DFT results

Crystal	Symmetry	experiment	Method	Result
LaPtAuPb2	P4/nmm	-	DFT-PBEsol	density 12.80 g/cm³; mean distance to the nearest neighbour 2.859 Å; lattice constant a 4.668 Å; lattice constant c 11.26 Å; mean distance from the Pb site to its first shell of neighbours 2.759 Å
niobium(IV) oxide	P63/mmc	NbO2 (I41/a): density = 5980 kg/m³	r2SCAN+D3(BJ)	density 5.647 g/cm³; mean distance to the nearest neighbour 2.068 Å; lattice constant a 3.006 Å; lattice constant c 18.77 Å; mean distance from the O site to its 3 nearest neighbours 2.068 Å